Simulation summary

r2SCAN predicts that NaPdH3 (#221) has a wavelength (dip in reflectance) of 690 nm and a reflectance (dip in reflectance) of 54 %. r2SCAN gives HfZrAu (I4mm) a wavelength (dip in reflectance) of 660 nm and a reflectance (dip in reflectance) of 50 %. r2SCAN predicts that Ti2V2Ir (#139) has a wavelength (dip in reflectance) of 400 nm and a reflectance (dip in reflectance) of 50 %. r2SCAN gives Y3Cu4Si4 (#71) a wavelength (dip in reflectance) of 480 nm and a reflectance (dip in reflectance) of 35 %. r2SCAN predicts that PtTi3Se6 (R-3) has a wavelength (dip in reflectance) of 550 nm and a reflectance (dip in reflectance) of 35 %. r2SCAN gives Sc2AsSe (#194) a wavelength (dip in reflectance) of 440 nm and a reflectance (dip in reflectance) of 30 %. r2SCAN gives SrCaZnAl (F-43m) a wavelength (dip in reflectance) of 690 nm and a reflectance (dip in reflectance) of 49 %. r2SCAN predicts that Y3ZnGa3Ge2 (#189) has a wavelength (dip in reflectance) of 610 nm and a reflectance (dip in reflectance) of 53 %. r2SCAN gives Zr2Pd8Si (Immm) a wavelength (dip in reflectance) of 670 nm and a reflectance (dip in reflectance) of 48 %. r2SCAN predicts that Ca2PdN (#63) has a wavelength (dip in reflectance) of 390 nm and a reflectance (dip in reflectance) of 27 %. r2SCAN gives NbMnFeSn (#216) a wavelength (dip in reflectance) of 520 nm and a reflectance (dip in reflectance) of 46 %. r2SCAN predicts that CaAg2Ga3 (#191) has a wavelength (dip in reflectance) of 550 nm and a reflectance (dip in reflectance) of 51 %. r2SCAN gives FeGaAl (#47) a wavelength (dip in reflectance) of 480 nm and a reflectance (dip in reflectance) of 36 %. r2SCAN gives ScPdCu (#107) a wavelength (dip in reflectance) of 640 nm and a reflectance (dip in reflectance) of 31 %. r2SCAN predicts that TiPt2Zn3 (C2/m) has a wavelength (dip in reflectance) of 450 nm and a reflectance (dip in reflectance) of 53 %. r2SCAN gives Ti6Sn2P (#189) a wavelength (dip in reflectance) of 570 nm and a reflectance (dip in reflectance) of 45 %. r2SCAN predicts that CaCu2Sn2 (#12) has a wavelength (dip in reflectance) of 700 nm and a reflectance (dip in reflectance) of 46 %. r2SCAN gives La2CuAu3Al4 (#115) a wavelength (dip in reflectance) of 580 nm and a reflectance (dip in reflectance) of 47 %. r2SCAN predicts that SrLaAuSn (F-43m) has a wavelength (dip in reflectance) of 720 nm and a reflectance (dip in reflectance) of 48 %. r2SCAN gives MgZrCoRh (F-43m) a wavelength (dip in reflectance) of 450 nm and a reflectance (dip in reflectance) of 44 %. r2SCAN predicts that ScRhGe (#62) has a wavelength (dip in reflectance) of 630 nm and a reflectance (dip in reflectance) of 45 %. r2SCAN gives Ca3La3Pt4 (#38) a wavelength (dip in reflectance) of 470 nm and a reflectance (dip in reflectance) of 38 %. r2SCAN predicts that MoRhP (#189) has a wavelength (dip in reflectance) of 550 nm and a reflectance (dip in reflectance) of 47 %. r2SCAN predicts that UPS (#129) has a wavelength (dip in reflectance) of 480 nm and a reflectance (dip in reflectance) of 29 %.